Computed values

MACE-MPA-0 (machine-learned potential) run on rock-salt GeSe [Fm-3m], -1.5% biaxial strain in the (001) plane finished: strain energy per atom = 5.655 meV atom⁻¹, direction-averaged in-plane stress σip (positive for tension) = -2.748 GPa
DFT-PBEsol run on HfGeSi₂O₈ [I4̄m2, No. 119], +2% equibiaxial strain in (110), other strain components zero finished: mean NN distance = 1.717 Å, shortest center-to-vertex distance in the O coordination polyhedron = 1.637 Å, longest O bond length in the first coordination shell = 1.668 Å
DFT-PBE run on TaCu [R3̄m, No. 166], +1.5% (0001) biaxial strain finished: N(E) within ~0.2 eV of EF = 0.749 states/eV per atom, mean magnitude of the group velocity on the Fermi surface = 5.273 10⁵ m/s
DFT-PBEsol run on SbFeSe3 [R3], -0.8% uniaxial strain along [11-20] finished: volume = 22 Å³ per atom
MACE-MPA-0 (machine-learned potential) run on Sr₂HfRuO₆ [C2/m, No. 12] finished: lowest ω_opt(Γ) (< 0 if imaginary) = 55.54 1/cm
DFT-PBE run on potassium tetrachloroplatinate(II) (K₂PtCl₄) [P4/mmm, No. 123] (remark: without LO-TO splitting) finished: top zone-centre optical mode = 317 1/cm [expt.: highest zone-centre phonon 333 cm⁻¹ (vibrational spectroscopy)]
r2SCAN+D3(BJ)-ATM run on MgIn2HfO6 [P-3m1], +0.75% uniaxial strain along [11-20] finished: mean high-frequency relative permittivity = 4.348, static refractive index n(0) averaged over directions = 2.085
PW91 run on Ga3N2Sb [P63mc] finished: N(E) within ~0.4 eV of EF = 0.195 states/eV per atom
GLLB-SC run on NbNO [I4₁md, No. 109] finished: CBM effective mass = 0.54 m₀
DFT (LDA) run on YAl₂Cu₃O₆ [C2/m, No. 12] (remark: doubtful) finished: mh* (harmonic average over directions) = 2.743 m₀
DFT-r2SCAN run on BiVO4 [Cmmm] (remark: doubtful: it includes the strain energy of another functional's geometry) finished: ΔEf = -1.8 eV/atom
r2SCAN+D3(BJ) run on InB₂N₂Sb [P3m1, No. 156], under 3 GPa finished: N(E) within ~0.2 eV of EF = 0.122 states/eV per atom
HSE06@PBE run on brucite MgH₂O₂ finished: calculated direct band gap = 6.351 eV
MACE-MPA-0+D3(BJ) (machine-learned potential) run on La2GeI2 [R-3m] finished: stiffness matrix element C44 = 8.94 GPa, ν (Hill average) = 0.290
HSE06@PBE run on cristobalite-like germanium diselenide [I4̄2d, No. 122] finished: calculated direct band gap = 2.303 eV [expt.: GeSe2 (P21/c): band gap 2.5 eV (crystalline)]
PET-OMAD-S (machine-learned potential) run on ordered W₀.₅Mo₀.₅O₃, freestanding sheet, uniaxial strain εyy = +1%, y in-plane and ⊥ shortest lattice vector finished: strain energy per atom = 0.796 meV atom⁻¹, σ2D (uniaxial, tensile positive) = 1.233 N/m